pristine Rh(111), surface Rh atom (bonded to 9 Rh, and to N of the adsorbate; 0.1 Å above the adsorbate-free surface's top heavy atom; one of 2 alike) beside intact adsorbed N2H4, coverage 1.01 per nm² by r2SCAN ΔSCF on r2SCAN+rVV10 geometries => core-level Rh 3d5/2 binding energy (from the Fermi level, calibrated to one measured line) 307.17 eV, core-level Rh 3d5/2 binding-energy shift (relative to the substrate's own line) -0.05 eV, initial-state part of the Rh 3d5/2 shift (relative to the substrate's own line) -0.20 eV, final-state (screening) part of the Rh 3d5/2 shift (relative to the substrate's own line) 0.15 eV